DFT results

gaseous Zr(OMe)4 was studied in PBE0-D3(BJ), where its total dipole moment equals 0.03 D, its HOMO energy, E$_{HOMO}$ equals -7.53 eV, its calculated frontier orbital energy gap equals 7.26 eV, its zero-point vibrational energy equals 433.3 kJ/mol, its absolute entropy at 298 K (standard state) equals 524 J/(mol K) and its harmonic vibrational frequency of the most intense IR band equals 1214 cm-1.

Within ωB97M-V without VV10//ωB97X-D3(BJ), gaseous YCl3(NHMe2) (name: trichloro(dimethylamine)yttrium) is found to have a permanent electric dipole moment of 5.52 D.